Relaxed structures from a DFT study of N on O's site near the interface of amorphous HfO2 on amorphous SiO2

They can include metastable forms and reference structures, such as a clean host or a free molecule. Learned potentials proposed many of the starting structures, and made any amorphous part.

A periodic cell (Hf40NO149Si35, charge +3), relaxed in HSE06:
225
Lattice="11 0 0 0 11 0 0 0 24.3671" pbc="T T T"
Hf 8.009 7.351 0.037
O 6.996 3.653 0.086
Si 7.961 2.335 0.157
Hf 3.213 10.7 0.248
O 0.734 8.602 0.42
O 1.133 3.26 0.548
O 7.008 1.202 0.907
Hf 4.303 7.565 0.9
O 9.293 2.792 1.012
Hf 10.573 4.671 1.077
O 6.223 8.018 1.22
Hf 10.742 10.2 1.171
O 1.493 0.214 1.312
O 8.704 5.746 1.256
O 8.999 8.674 1.385
Hf 7.267 10.057 1.467
O 9.102 0.158 1.941
O 3.905 0.814 1.861
O 3.335 9.216 1.911
Hf 2.193 2.099 2.023
O 4.155 3.271 2.343
O 0.57 5.939 2.305
O 3.36 6.662 2.451
Hf 5.65 1.896 2.561
O 7.374 2.939 2.867
Hf 7.778 4.919 2.907
O 0.199 9.09 2.93
O 5.796 10.784 2.88
O 0.271 1.75 3.025
Hf 9.284 1.921 3.025
O 9.76 4.183 3.157
Hf 1.655 7.657 3.236
O 7.612 9.276 3.332
O 1.819 3.704 3.363
O 5.801 5.442 3.369
Hf 9.347 8.307 3.447
Hf 3.754 4.894 3.481
Hf 3.662 10.467 3.503
O 2.579 1.091 3.947
O 8.188 6.667 3.936
O 8.247 0.654 4.343
Hf 0.325 5.063 4.285
O 10.882 7.129 4.494
O 2.753 8.792 4.523
O 5.455 1.716 4.559
O 2.165 6.042 4.616
Hf 6.656 10.267 4.8
Hf 1.137 2.088 4.971
O 9.977 2.437 5.168
O 7.458 4.465 5.166
Hf 6.462 6.376 5.191
O 4.651 10.311 5.223
O 3.933 3.988 5.317
O 6.082 8.344 5.312
O 9.278 9.02 5.406
O 0.334 0.279 5.684
O 4.494 6.424 5.703
O 1.264 3.961 5.807
O 10.064 5.306 5.957
Hf 9.256 0.455 6.061
Hf 4.522 2.247 6.204
Hf 4.145 8.495 6.153
Hf 8.834 3.737 6.328
Hf 9.841 7.314 6.36
Hf 2.778 5.283 6.544
O 2.518 1.766 6.609
O 7.356 10.728 6.671
O 7.737 6.671 6.807
O 8.408 1.931 7.126
O 0.557 8.154 7.126
Hf 0.918 10.164 7.2
O 2.892 9.893 7.259
O 4.962 0.69 7.525
O 5.99 2.961 7.536
O 3.163 7.11 7.628
O 9.91 10.514 7.784
O 3.454 3.86 7.988
O 1.21 5.597 7.983
O 5.101 8.794 8.018
Hf 6.869 1.024 8.175
O 0.099 2.983 8.195
O 8.815 4.413 8.292
Hf 1.955 2.358 8.472
O 9.648 6.787 8.479
O 5.548 5.854 8.569
Hf 7.61 6.033 8.712
O 1.125 0.468 8.755
Hf 1.552 7.439 8.936
Hf 4.044 10.495 8.893
Hf 10.761 4.703 9.07
Hf 5.188 3.872 9.189
Hf 4.503 7.434 9.319
O 6.231 10.509 9.517
O 8.527 1.238 9.626
O 3.473 1.487 9.551
O 2.992 8.809 9.639
O 0.256 9.017 9.563
Hf 10.249 0.038 9.73
O 6.032 2.191 10.107
O 6.988 4.562 10.079
O 7.706 7.545 10.087
O 3.007 6.305 10.191
Hf 9.812 7.81 10.182
O 1.424 3.73 10.365
O 0.319 6.421 10.354
Hf 8.002 2.9 10.645
O 9.082 9.643 10.719
O 9.805 3.872 10.851
Hf 7.076 9.494 10.939
O 4.12 3.839 11.028
O 5.16 8.358 11.149
O 10.907 1.11 11.238
O 4.09 10.703 11.242
Hf 4.255 1.781 11.459
Hf 2.659 5.055 11.646
Hf 0.282 2.883 11.827
Si 4.218 9.344 12.098
O 7.267 10.897 12.248
O 2.445 2.007 12.421
N 9.76 7.194 12.402
O 7.912 2.431 12.513
O 10.892 7.259 12.826
O 2.838 8.889 12.818
O 5.465 1.648 12.985
O 1.073 4.512 13.02
Si 7.016 1.224 13.133
O 3.589 5.99 13.135
O 7.426 8.176 13.092
O 5.228 9.621 13.361
Si 8.472 7.172 13.774
Si 1.873 1.518 13.884
O 0.487 2.383 13.926
O 1.586 10.934 13.886
O 7.902 5.743 14.091
Si 6.217 8.684 14.192
Si 2.219 9.496 14.205
O 9.707 4.009 14.375
Si 4.429 6.049 14.502
O 5.522 7.288 14.543
Si 0.346 4.156 14.554
O 7.459 0.948 14.654
O 5.138 4.598 14.676
Si 0.064 7.307 14.722
O 1.021 8.536 14.733
O 9.515 7.74 14.866
O 2.898 1.93 15.017
O 0.491 5.853 14.961
Si 8.474 4.639 15.206
O 7.159 9.422 15.265
O 3.293 9.525 15.376
O 7.265 3.74 15.767
Si 7.814 10.866 15.775
O 3.572 6.297 15.858
Si 5.654 3.832 16.022
O 0.766 3.746 16.057
O 9.401 10.932 16.123
O 5.058 2.352 16.285
O 9.092 5.471 16.421
Si 3.529 1.884 16.514
Si 3.519 9.877 16.947
O 0.512 1.286 16.977
O 7.142 0.172 17.191
O 3.273 0.442 17.151
O 5.065 9.699 17.238
Si 1.058 2.797 17.325
O 5.094 4.695 17.28
Si 4.234 6.076 17.337
Si 10.122 0.579 17.45
O 2.668 2.852 17.473
O 5.335 7.199 17.663
O 2.626 8.912 17.857
Si 9.004 5.667 18.023
Si 6.271 10.217 18.14
O 9.289 1.756 18.205
O 3.076 6.321 18.433
O 7.655 6.39 18.387
O 10.259 6.576 18.439
O 7.047 8.89 18.633
O 10.327 10.422 18.553
O 0.352 3.27 18.698
O 8.921 4.254 18.748
Si 6.494 7.38 18.769
Si 2.673 7.792 19.04
Si 9.809 2.987 19.133
O 5.884 0.088 19.427
O 1.223 7.706 19.666
Si 10.711 7.233 19.845
Si 9.841 10.137 20.079
O 3.718 8.29 20.179
O 9.84 8.536 20.249
O 5.975 7.014 20.25
O 8.363 10.71 20.376
Si 6.928 0.414 20.616
O 7.12 2.003 20.726
O 9.617 2.739 20.722
O 10.519 6.122 21.013
O 10.889 10.868 21.081
Si 4.724 7.476 21.164
Si 8.253 2.751 21.599
O 3.881 6.228 21.737
O 7.733 4.228 21.98
O 6.245 10.891 21.968
O 5.346 8.429 22.332
Si 0.405 0.294 22.541
O 1.033 7.497 22.475
O 0.96 1.83 22.559
Si 10.676 6.554 22.571
O 5.152 4.164 22.69
O 2.557 4.065 22.791
Si 3.836 5.086 22.898
O 1.708 10.249 22.907
O 8.424 1.957 23.017
Si 6.057 9.713 23.016
Si 6.643 4.575 23.135
O 9.413 7.4 23.067
Si 1.582 8.629 23.441
Si 1.899 2.77 23.503
O 6.742 6.114 23.528
O 10.841 5.344 23.633
O 10.39 10.956 23.718
O 7.452 9.349 23.774
O 3.147 8.579 23.857
O 2.983 1.755 24.17
O 3.911 5.874 24.305
O 5.177 10.263 24.276

A periodic cell (Hf40NO149Si35, charge +5), relaxed in HSE06:
225
Lattice="11 0 0 0 11 0 0 0 24.3671" pbc="T T T"
Hf 7.989 7.346 0.025
O 6.964 3.635 0.133
Si 7.94 2.321 0.164
Hf 3.199 10.672 0.207
O 0.73 8.571 0.406
O 1.137 3.256 0.608
O 7.004 1.186 0.935
Hf 4.293 7.556 0.868
O 9.27 2.785 1.036
Hf 10.517 4.647 0.999
Hf 10.702 10.149 1.117
O 6.198 8.031 1.233
O 1.463 0.198 1.285
O 8.695 5.722 1.266
O 8.99 8.669 1.382
Hf 7.229 10.044 1.457
O 3.891 0.804 1.85
O 3.292 9.198 1.904
O 9.111 0.134 1.976
Hf 2.156 1.994 1.994
O 0.535 5.906 2.261
O 4.053 3.312 2.424
O 3.366 6.675 2.474
Hf 5.596 1.927 2.575
O 7.357 2.911 2.915
Hf 7.804 4.887 2.921
O 0.204 9.11 2.923
O 5.782 10.802 2.896
O 0.282 1.778 3.044
Hf 9.236 1.868 3.052
O 9.742 4.127 3.195
Hf 1.693 7.719 3.252
O 7.57 9.247 3.321
O 5.863 5.451 3.407
Hf 9.339 8.354 3.453
Hf 3.714 10.43 3.478
Hf 3.88 4.999 3.555
O 1.866 3.804 3.666
O 2.509 0.963 3.897
O 8.245 6.652 3.951
Hf 0.21 5.184 4.168
O 8.215 0.605 4.375
O 5.335 1.76 4.548
O 10.871 7.184 4.476
O 2.793 8.791 4.524
O 2.138 6.066 4.691
Hf 6.648 10.249 4.808
Hf 1.02 1.649 5.01
O 1.397 3.715 5.049
O 9.981 2.237 5.213
O 7.555 4.464 5.22
Hf 6.555 6.391 5.23
O 4.652 10.321 5.243
O 3.973 4.054 5.372
O 6.113 8.345 5.361
O 9.229 9.006 5.436
O 4.528 6.464 5.641
O 0.271 10.98 5.78
O 10.184 5.251 5.971
Hf 9.186 0.316 6.138
Hf 4.18 8.54 6.189
Hf 4.479 2.274 6.254
Hf 8.927 3.648 6.363
Hf 9.86 7.284 6.365
O 2.446 1.796 6.584
Hf 2.911 5.404 6.562
O 7.285 10.703 6.701
O 7.808 6.7 6.821
O 0.576 8.069 7.131
O 8.395 1.877 7.158
O 2.844 9.903 7.34
Hf 0.851 10.05 7.442
O 4.933 0.698 7.548
O 5.978 2.965 7.549
O 3.247 7.13 7.625
O 0.153 3.118 7.875
O 1.294 5.573 7.91
O 9.804 10.439 7.899
O 3.459 3.838 7.956
O 5.125 8.812 8.036
Hf 6.835 1.04 8.216
O 8.81 4.375 8.283
Hf 1.92 2.368 8.5
O 5.579 5.866 8.514
O 9.706 6.702 8.49
Hf 7.638 6.013 8.722
O 0.969 0.573 8.828
Hf 4.074 10.492 8.946
Hf 10.781 4.703 9.011
Hf 1.631 7.379 8.953
Hf 5.178 3.895 9.192
Hf 4.588 7.45 9.369
O 3.435 1.453 9.546
O 0.323 8.993 9.493
O 6.253 10.508 9.558
O 8.506 1.28 9.669
O 3.043 8.767 9.674
Hf 10.154 0.094 9.831
O 6.018 2.211 10.093
O 6.966 4.599 10.104
O 3.088 6.254 10.14
O 7.759 7.545 10.059
Hf 9.866 7.799 10.164
O 1.375 3.666 10.256
O 0.395 6.393 10.332
Hf 7.971 2.946 10.691
O 9.809 3.873 10.785
O 9.135 9.598 10.786
O 4.088 3.824 11.01
Hf 7.112 9.503 11.006
O 5.203 8.367 11.179
O 4.093 10.697 11.236
O 10.814 1.112 11.36
Hf 4.226 1.778 11.464
Hf 2.665 5.069 11.655
Hf 0.268 2.9 11.831
Si 4.244 9.356 12.123
O 7.322 10.966 12.23
O 2.413 2.021 12.4
N 9.79 7.211 12.385
O 7.871 2.504 12.555
O 10.92 7.282 12.812
O 2.87 8.9 12.84
O 5.447 1.644 12.967
O 1.082 4.525 12.975
O 3.607 6.008 13.092
O 7.45 8.216 13.084
Si 7.005 1.258 13.156
O 5.281 9.668 13.349
Si 8.495 7.2 13.762
Si 1.864 1.534 13.886
O 0.489 2.418 13.925
O 1.586 10.949 13.868
O 7.904 5.779 14.071
Si 6.239 8.712 14.205
Si 2.232 9.522 14.219
O 9.711 4.052 14.317
Si 0.345 4.174 14.549
Si 4.437 6.074 14.48
O 5.521 7.32 14.51
O 5.137 4.623 14.643
O 7.425 0.961 14.671
Si 0.087 7.326 14.727
O 1.042 8.554 14.742
O 0.527 5.867 14.919
O 9.539 7.755 14.856
O 2.9 1.95 15.002
Si 8.478 4.661 15.176
O 7.185 9.434 15.277
O 3.31 9.572 15.379
O 7.264 3.769 15.732
O 3.56 6.329 15.817
Si 7.825 10.888 15.792
Si 5.653 3.864 15.999
O 0.736 3.773 16.057
O 9.414 10.987 16.107
O 5.057 2.386 16.265
O 9.123 5.464 16.395
Si 3.529 1.92 16.507
O 0.519 1.32 16.99
Si 3.528 9.92 16.956
O 7.175 0.177 17.219
O 3.274 0.484 17.157
O 5.086 4.739 17.245
O 5.077 9.744 17.224
Si 1.055 2.835 17.332
Si 4.205 6.105 17.309
Si 10.122 0.62 17.45
O 2.666 2.902 17.45
O 5.281 7.244 17.662
O 2.635 8.95 17.86
Si 8.985 5.695 17.992
O 9.292 1.798 18.21
Si 6.275 10.233 18.152
O 7.604 6.393 18.291
O 3.031 6.338 18.393
O 10.211 6.645 18.406
O 10.303 10.448 18.542
O 0.353 3.31 18.708
Si 6.467 7.385 18.745
O 7.026 8.896 18.656
O 8.924 4.304 18.762
Si 2.656 7.807 19.021
Si 9.808 3.03 19.137
O 5.874 0.108 19.434
O 1.203 7.736 19.646
Si 10.687 7.272 19.814
Si 9.825 10.166 20.067
O 5.969 6.993 20.233
O 3.701 8.27 20.18
O 9.829 8.568 20.264
O 8.354 10.744 20.39
Si 6.914 0.437 20.621
O 9.599 2.774 20.729
O 7.093 2.026 20.756
O 10.49 6.138 20.968
Si 4.72 7.456 21.144
O 10.885 10.898 21.065
Si 8.241 2.769 21.608
O 3.885 6.212 21.746
O 7.72 4.238 22.032
O 6.234 10.893 21.976
O 5.342 8.406 22.329
Si 0.382 0.298 22.528
Si 10.659 6.528 22.525
O 1.022 7.464 22.466
O 0.93 1.836 22.604
O 5.127 4.139 22.732
O 2.532 4.065 22.816
Si 3.819 5.078 22.903
O 1.685 10.243 22.909
O 8.418 1.966 23.031
Si 6.045 9.7 22.997
O 9.407 7.358 23.083
Si 6.614 4.559 23.173
Si 1.565 8.607 23.416
Si 1.882 2.775 23.524
O 10.816 5.286 23.57
O 6.698 6.096 23.59
O 10.358 10.939 23.698
O 3.133 8.577 23.838
O 7.435 9.335 23.778
O 2.954 1.749 24.203
O 3.877 5.866 24.317
O 5.162 10.243 24.274

A periodic cell (Hf40NO149Si35, charge +5), relaxed in HSE06:
225
Lattice="11 0 0 0 11 0 0 0 24.3671" pbc="T T T"
Hf 7.991 7.34 0.024
O 6.955 3.638 0.125
Si 7.929 2.324 0.163
Hf 3.212 10.638 0.196
O 0.733 8.539 0.398
O 1.13 3.232 0.586
O 6.995 1.19 0.933
Hf 4.302 7.535 0.87
O 9.259 2.794 1.035
Hf 10.523 4.632 1.015
Hf 10.688 10.113 1.102
O 6.205 8.024 1.232
O 1.461 0.151 1.269
O 8.703 5.727 1.27
O 8.987 8.667 1.381
Hf 7.226 10.051 1.453
O 3.889 0.788 1.835
Hf 2.132 1.935 1.95
O 3.315 9.19 1.892
O 9.116 0.138 1.961
O 0.584 5.824 2.3
O 3.955 3.294 2.47
O 3.37 6.666 2.47
Hf 5.571 1.927 2.577
O 7.337 2.918 2.901
Hf 7.789 4.894 2.918
O 0.199 9.077 2.909
O 5.782 10.819 2.895
O 0.28 1.824 3.004
Hf 9.235 1.879 3.035
O 9.722 4.147 3.209
Hf 1.694 7.689 3.255
O 7.573 9.267 3.318
O 5.835 5.446 3.402
Hf 9.331 8.35 3.454
Hf 3.694 10.427 3.479
Hf 3.866 4.996 3.576
O 2.477 0.951 3.877
O 8.214 6.664 3.945
O 1.814 3.72 4.012
Hf 0.192 5.169 4.232
O 8.223 0.628 4.366
O 5.337 1.766 4.547
O 10.856 7.168 4.479
O 2.784 8.788 4.517
O 2.146 6.075 4.67
Hf 6.647 10.264 4.805
Hf 1.046 1.777 5.003
O 9.991 2.304 5.19
O 7.521 4.472 5.214
Hf 6.539 6.401 5.233
O 4.648 10.326 5.234
O 1.369 3.856 5.406
O 4.007 4.069 5.399
O 6.113 8.358 5.355
O 9.242 9.027 5.426
O 4.517 6.479 5.645
O 0.299 0.069 5.744
O 10.125 5.284 5.995
Hf 9.209 0.345 6.114
Hf 4.178 8.545 6.19
Hf 4.5 2.279 6.263
Hf 8.888 3.668 6.363
Hf 9.845 7.312 6.382
O 2.48 1.791 6.58
Hf 2.901 5.395 6.576
O 7.306 10.713 6.69
O 7.786 6.713 6.828
O 8.411 1.883 7.148
O 0.572 8.098 7.125
O 2.862 9.907 7.327
Hf 0.873 10.087 7.378
O 4.951 0.697 7.548
O 5.999 2.966 7.559
O 3.234 7.138 7.629
O 0.164 3.113 7.898
O 1.28 5.59 7.914
O 9.834 10.454 7.862
O 3.465 3.844 7.971
O 5.127 8.809 8.037
Hf 6.854 1.033 8.215
O 8.808 4.383 8.288
Hf 1.935 2.37 8.501
O 5.573 5.863 8.53
O 9.694 6.722 8.49
Hf 7.632 6.018 8.731
O 1.001 0.561 8.804
Hf 4.082 10.495 8.946
Hf 10.782 4.704 9.015
Hf 1.617 7.403 8.952
Hf 5.188 3.889 9.204
Hf 4.573 7.45 9.368
O 3.453 1.46 9.548
O 0.308 9.005 9.503
O 6.256 10.506 9.554
O 8.52 1.269 9.658
O 3.036 8.782 9.669
Hf 10.18 0.073 9.807
O 6.028 2.205 10.102
O 6.974 4.592 10.108
O 3.07 6.268 10.147
O 7.753 7.541 10.074
Hf 9.858 7.8 10.174
O 1.387 3.671 10.263
O 0.385 6.4 10.331
Hf 7.983 2.933 10.687
O 9.817 3.866 10.786
O 9.126 9.605 10.775
O 4.095 3.827 11.017
Hf 7.108 9.501 11.007
O 5.196 8.365 11.176
O 4.099 10.699 11.239
O 10.841 1.104 11.327
Hf 4.234 1.779 11.473
Hf 2.663 5.069 11.654
Hf 0.276 2.89 11.826
Si 4.241 9.354 12.123
O 7.319 10.959 12.234
O 2.418 2.012 12.402
N 9.786 7.208 12.393
O 7.888 2.491 12.551
O 10.916 7.28 12.818
O 2.867 8.897 12.838
O 5.457 1.651 12.974
O 1.082 4.518 12.976
O 3.603 6.005 13.096
O 7.449 8.211 13.088
Si 7.013 1.255 13.158
O 5.278 9.662 13.351
Si 8.492 7.196 13.769
Si 1.863 1.526 13.887
O 0.487 2.408 13.919
O 1.584 10.942 13.872
O 7.903 5.773 14.076
Si 6.235 8.705 14.206
Si 2.231 9.515 14.22
O 9.711 4.044 14.316
Si 0.344 4.167 14.545
Si 4.436 6.067 14.482
O 5.521 7.312 14.51
O 5.135 4.614 14.643
O 7.432 0.956 14.672
Si 0.086 7.319 14.731
O 1.042 8.546 14.745
O 0.524 5.859 14.919
O 9.538 7.748 14.864
O 2.899 1.944 15.002
Si 8.477 4.65 15.176
O 7.18 9.428 15.279
O 3.311 9.562 15.379
O 7.262 3.757 15.729
O 3.562 6.32 15.821
Si 7.824 10.88 15.792
Si 5.652 3.854 15.998
O 0.739 3.762 16.05
O 9.413 10.974 16.108
O 5.056 2.376 16.265
O 9.121 5.449 16.398
Si 3.527 1.911 16.508
O 0.517 1.31 16.987
Si 3.524 9.91 16.957
O 7.169 0.17 17.217
O 3.27 0.474 17.155
O 5.089 4.727 17.246
O 5.071 9.732 17.235
Si 1.053 2.826 17.328
Si 4.212 6.096 17.31
Si 10.124 0.606 17.449
O 2.665 2.892 17.452
O 5.295 7.231 17.655
O 2.628 8.939 17.86
Si 8.989 5.677 17.995
O 9.294 1.778 18.217
Si 6.273 10.226 18.153
O 7.621 6.395 18.301
O 3.042 6.331 18.397
O 10.227 6.611 18.408
O 10.309 10.428 18.535
O 0.349 3.304 18.701
Si 6.473 7.377 18.745
O 7.026 8.891 18.66
O 8.913 4.284 18.761
Si 2.657 7.798 19.022
Si 9.807 3.016 19.137
O 5.88 0.105 19.435
O 1.207 7.716 19.654
Si 10.691 7.248 19.816
Si 9.829 10.144 20.058
O 5.968 6.981 20.23
O 3.703 8.267 20.178
O 9.826 8.545 20.253
O 8.363 10.732 20.386
Si 6.925 0.43 20.617
O 9.609 2.766 20.732
O 7.106 2.019 20.753
O 10.488 6.119 20.974
Si 4.721 7.45 21.141
O 10.897 10.867 21.055
Si 8.249 2.764 21.608
O 3.881 6.211 21.747
O 7.729 4.235 22.028
O 6.246 10.89 21.973
O 5.349 8.403 22.321
Si 0.392 0.273 22.516
Si 10.661 6.514 22.531
O 1.03 7.441 22.459
O 0.935 1.813 22.583
O 5.132 4.136 22.71
O 2.538 4.046 22.805
Si 3.821 5.067 22.895
O 1.694 10.217 22.903
O 8.419 1.964 23.035
Si 6.057 9.693 22.989
O 9.413 7.353 23.084
Si 6.616 4.559 23.16
Si 1.572 8.582 23.41
Si 1.88 2.756 23.505
O 10.818 5.282 23.587
O 6.7 6.096 23.581
O 10.366 10.916 23.685
O 3.141 8.551 23.834
O 7.444 9.33 23.775
O 2.944 1.722 24.191
O 3.884 5.844 24.315
O 5.174 10.236 24.266
